Nb<sub>2</sub>Rh<sub>2</sub>GaSb [I-42d]
functional: DFT (r2SCAN)
C11: 256 GPa
C12: 135 GPa
C13: 134 GPa
C33: 252 GPa
C44: 80.1 GPa
C66: 81.4 GPa

Pd<sub>3</sub>Cu [P6<sub>3</sub>/mmc]
functional: DFT (r2SCAN)
minimum Pd–Pd interatomic distance: 2.67 Å
nearest-neighbour bond length d(Pd–Cu): 2.70 Å

niobium digermanide (NbGe<sub>2</sub>) [P6<sub>2</sub>22]
functional: DFT (r2SCAN)
imaginary part of the interband dielectric function at 3 eV: 25
imaginary part of the interband dielectric function at 5 eV: 17

BaAl<sub>2</sub>GeSi [P3m1]
functional: DFT (r2SCAN)
450 nm reflectance: 49 %
550 nm reflectance: 41 %
633 nm reflectance: 39 %
650 nm reflectance: 39 %

MgRh6SiP3 [P-6m2]
functional: DFT (r2SCAN)
electronic density of states at the Fermi level N(E<sub>F</sub>): 0.41 per eV per atom

Ca3SiN [Pm-3m]
functional: DFT (r2SCAN)
magnetization M: 0.12 μB per atom

Sc<sub>5</sub>Al<sub>2</sub> [R-3m]
functional: DFT (r2SCAN)
unscreened Drude ħω_p: 2.04 eV
lowest of the three principal unscreened plasma energies: 1.70 eV
lowest bulk plasmon energy: 13.72 eV
solar absorptance of an opaque sample: 44 %
daylight transmission at 10 nm thickness: 24 %
hyperbolic spectral bandwidth Δ(ħω): 0.00 eV

Sc<sub>6</sub>GeSe<sub>2</sub>S<sub>3</sub> [C2/m]
functional: DFT (r2SCAN)
average interband ε₂ between 800 and 2500 nm: 16

Mg<sub>3</sub>AuGa [C2/m]
functional: DFT (r2SCAN)
minimum Ga–Ga interatomic distance: 2.56 Å
nearest-neighbour bond length d(Mg–Au): 2.66 Å

Cd<sub>2</sub>SeS [I-42d]
functional: r2SCAN+rVV10
rigidity modulus: 15.2 GPa
elastic modulus: 42.1 GPa
transverse contraction ratio: 0.38
crystal density: 5.23 g/cm^3
hydrostatic bulk modulus: 58.4 GPa
A^U: 1.4

MgTe [R3m]
functional: r2SCAN+rVV10
C11: 57.1 GPa
C12: 31.9 GPa
C13: 26.5 GPa
C33: 62.8 GPa
C44: 11.2 GPa
C14: 1.7 GPa

Pd2Pt4In2B [I4/mmm]
functional: DFT (r2SCAN)
imaginary part of the interband dielectric function at 3 eV: 9.5
imaginary part of the interband dielectric function at 5 eV: 7.4